DFT results

formula, space group, theory, energy of formation [eV/atom], experiment
CaAl5P3, P21/c, r²SCAN, -0.60, -
tetragonal GeMo9, P42/mmc, r²SCAN, 0.04, -
orthorhombic MnC6O2N10H8, Aea2, r²SCAN+rVV10, -0.21, -
trigonal Fe2MnO4, P3m1, r²SCAN+U+rVV10, -1.72, "Fe2MnO4 (spinel, Fd-3m): formation enthalpy = -293.5 kcal/mol (298 K, galvanic cell EMF)"
MgWAg2, P4/nmm, r²SCAN, -0.06, -
orthorhombic Nb2O5Sr2, Cmcm, r²SCAN, -2.88, -
LaZnSiSb, P-4m2, r²SCAN+rVV10, -0.69, -
rhombohedral AsF6Li, R-3, r²SCAN+rVV10, -2.63, -
monoclinic Fe3Ga2Mn3O18Sc4, Cm, r²SCAN+U, -2.54, -
orthorhombic GaLaMgTe4, Pnma, r²SCAN+rVV10, -1.03, -
triclinic F15H2K4NOTi2, P1, r²SCAN, -2.85, -
orthorhombic PdTe4, Pmna, r²SCAN+rVV10, -0.14, -
orthorhombic Cu2Ni, Immm, r²SCAN, 0.04, -
triclinic AsInMnO5, P-1, r²SCAN+U+rVV10, -1.80, -
triclinic BiGa2O5, P-1, r²SCAN+rVV10, -1.66, -
trigonal As2Ge4MnSr3, P-3m1, r²SCAN, -0.66, -